DFT results

| Compound | Space group | Method | Magnetization M [μ_B/atom] |
|---|---|---|---|
| Al5BiP4 | #6 | r2SCAN+rVV10 | 0.00 |